DFT results

compound; symmetry; system; functional; remark; substitution energy [eV]
AlV2C MAX phase; P63/mmc; Si substitutional on C (Si_{C}), sublattice concentration 1/8; OFR2; doubtful: it includes the strain energy of another functional's geometry; 4.32
chalcopyrite AlCuSe2; I-42d; Ru substitutional on Al (Ru_{Al}), sublattice concentration 1/10; r²SCAN+D3(BJ)-ATM; doubtful: it includes the strain energy of another functional's geometry; 3.35
Sn2Pd4Ca; I4/mcm; Li substitutional on Pd (Li_{Pd}), sublattice concentration 1/16; HSE; -; 0.27
Ga4HgP4Se; Cm; As substitutional on P (As_{P}) (site 1 of 4), sublattice concentration 1/12; r²SCAN+D3(BJ)-ATM+SOC; -; 0.11
V2Mg3O8; R-3m; S substitutional on O (S_{O}) (3-fold site), sublattice concentration 1/32; optB88-vdW; doubtful: it includes the strain energy of another functional's geometry; 3.62
BiRhMg2O6; R3; Co substitutional on Rh (Co_{Rh}), sublattice concentration 1/4; HSE; doubtful: it includes the strain energy of another functional's geometry; -0.39
mitrofanovite Pt3Te4; R-3m; Sc substituting for Pt (next to 3 Pt and 3 Te), 1 in 12; optB88-vdW; doubtful: it includes the strain energy of another functional's geometry; -1.60
InGa3Sb4; Pm; Si substituting for Ga (site 2 of 3), 1 in 12; HSE; doubtful; 1.76
NiCoB; Fdd2; Ga substitutional on Co (Ga_{Co}), sublattice concentration 1/8; PET-OMat-S (machine-learned potential); -; 0.72
NiTa3; Pm-3n; Hf substitutional on Ta (Hf_{Ta}), sublattice concentration 1/24; PET-OMAD-S (machine-learned potential); -; 0.09
In3Ag2Au3; C2/m; Mg substitutional on In (Mg_{In}) (next to 4 Ag and 6 Au), sublattice concentration 1/9; WC; doubtful: it includes the strain energy of another functional's geometry; -0.98
ZnCu5Pt2; Pbam; Mn substitutional on Cu (Mn_{Cu}) (site 3 of 3), sublattice concentration 1/20; r²SCAN; doubtful: it includes the strain energy of another functional's geometry; -0.50